DFT results

Task: estimate the LDA+U result for orthorhombic Zr2CaSrO6 (space group #44).
Answer: calculated Eg 3.63 eV

Q: What does PBE give for monoclinic HfPt2Si (space group #11)?
A: The formation enthalpy is -0.87 eV/atom.

Q: What does PBE give for trigonal InB5N6 (space group #156)?
A: The mass density is 4.698 g/cm³, the avg. NN distance rNN is 1.631 Å, the unit cell dimension a is 2.600 Å, the unit-cell edge length c is 15.27 Å and the mean In-site bond distance (CN = 4) is 2.522 Å.

Q: What does r2SCAN give for tetragonal ZnCdMg2O4 (space group #123) (remark: doubtful: it includes the strain energy of another functional's geometry)?
A: The formation enthalpy is -2.09 eV/atom.

Q: What does PBEsol give for tetragonal Pt2SnLa (space group #123)?
A: The formation enthalpy is -0.71 eV/atom.

Q: What does PBE give for monoclinic InCu2Ag (space group #6)?
A: The formation enthalpy is 0.04 eV/atom.

Q: What does SCAN give for tetragonal CuPbO2 (space group #129)?
A: The density of electronic states g(E) within roughly 0.2 eV on either side of the Fermi level is 0.244 states/eV per atom.

Task: estimate the GLLB-SC result for cubic SnCsBr3 ((110) biaxial strain, ε = -1%) (remark: doubtful: the result may have an error that comes from the set-up or the analysis).
Answer: electron effective mass 0.16 m_0

Q: What does r2SCAN give for rhombohedral SnGe5N8 (space group #166)?
A: The calculated smallest direct gap is 1.765 eV.

Task: estimate the PBE result for Lu2CuGa8 (space group P4/mmm).
Answer: mass density 8.020 g/cm³, avg. NN distance rNN 2.759 Å, unit cell dimension a 4.312 Å, unit-cell edge length c 10.81 Å and mean Cu-site bond distance (CN = 8) 2.543 Å

Task: estimate the PBE result for orthorhombic NbTaN2 (space group #25) ((100) biaxial strain, ε = +1.2%).
Answer: unit cell dimension a 2.879 Å, lattice parameter b 2.992 Å, unit-cell edge length c 15.54 Å, mass density 11.23 g/cm³, avg. NN distance rNN 2.243 Å and minimum distance from Ta to its nearest neighbors 2.227 Å

Q: What does PBE give for hexagonal MoB2 (space group #194)?
A: The formation enthalpy is -0.45 eV/atom.
Experiment gives MoB2 (phase not stated) a formation enthalpy of -23 kcal/mol (298 K).